Computed values

Formula & Theory & Remark & Result \\
\hline
the reaction MoO(CH3)Cl3* + H* → MoOCl3* + CH4* on Mo(110) & harmonic transition-state theory on RPBE//rev-vdW-DF2 & only an estimate, as no saddle converged; a reactant or product has no intact minimum & log10 of the reverse reaction rate per site in s⁻¹ at unit coverages and 300 °C -3.2 \\
cyclo[C(CH$_{3}$)(NCH$_{3}$)N(CH$_{3}$)Si](ads) → SiC(CH$_{3}$)(NCH$_{3}$)$_{2}$(ads) on Ru(10-11) & harmonic transition-state theory on optB88-vdW//rev-vdW-DF2 & the same calculation in rev-vdW-DF2 missed its lab check on barriers; only an estimate, as no saddle converged; further bonds break past the saddle & log10 of the reverse rate constant in s⁻¹ at 300 °C 2.4 \\
reaction SiH3SiH2SiH2* → SiH3SiH2* + SiH2* on Si/Ti-terminated C54-TiSi2(131) (axes a < b < c) & harmonic transition-state theory on r2SCAN+rVV10//rev-vdW-DF2 & the same calculation in rev-vdW-DF2 missed its lab check on barriers; an adsorbate has partly split; the barrier may be too low, as DFT didn't follow the whole path & log10 of the reverse reaction rate per site in s⁻¹ at unit coverages and 300 °C -2.4 \\
SiH$_{3}$SiH$_{2}$(ads) → SiH$_{3}$(ads) + SiH$_{2}$(ads) on hexagonal MoSi$_{2}$(10-11) (Si termination) & harmonic transition-state theory on optB88-vdW//rev-vdW-DF2 & the same calculation in rev-vdW-DF2 missed its lab check on barriers; further bonds break past the saddle & log10 of the reverse reaction rate per site in s⁻¹ at unit coverages and 300 °C 6.1 \\